Computed values

DFT-HSE06 gives H_i defect in amorphous In-W oxide, cation ratio In:W = 14:1 (mean of 3 sites each with 3 In neighbours, E<sub>F</sub> = E<sub>CBM</sub>, ½H<sub>2</sub> reference) (remark: a learned potential made the glass; not checked against measurements; single trapped electrons weren't searched, and may be lower in hybrids) a defect formation energy ΔE<sub>f</sub>(q = -1) with q = -1 limited to hydride geometries of 1.47 eV.
DD-PBE0 predicts that F on O's site in amorphous In-Ga-Zn oxide (In:Ga:Zn = 2:3:1) (at an O site originally bonded to Ga at 1.86 Å, Zn at 2.05 Å, In at 2.10 Å, In at 2.30 Å, Fermi level at the conduction band minimum, against ½F2 and ½O2) (remark: a learned potential made the glass; not checked against measurements; one site in one model) has an E<sub>form</sub>, charge state +1 of -0.47 eV.
optB88-vdW//rev-vdW-DF2 predicts that CH3CHCHC adsorbed on Pt(111) (remark: the same calculation in rev-vdW-DF2 missed its lab check) has a ΔE<sub>f</sub> [CH<sub>4</sub>(g)/H<sub>2</sub>(g) reference] of 3.10 eV.
RPBE//rev-vdW-DF2 gives CH<sub>3</sub>CHOH adsorbed on Mo(110) with a precoverage of 1.7 C<sub>6</sub>H<sub>6</sub> nm⁻² (slab cell with a surface area of 1.75 nm²) (remark: the same calculation in rev-vdW-DF2 missed its lab check on clean surfaces) a formation energy referenced to gas-phase CH<sub>4</sub>, H<sub>2</sub>O and H<sub>2</sub> of 2.64 eV.